formula, functional, remark, reaction energy (each species adsorbed separately) [eV]
elementary step NBN* + * → BN* + N* on Ru(0001), rev-vdW-DF2, not checked against measurements, -0.39
the reaction MoOCl4* → MoCl4* + O* on Mo(110), RPBE//rev-vdW-DF2, this method puts whole depositions too far uphill, -1.12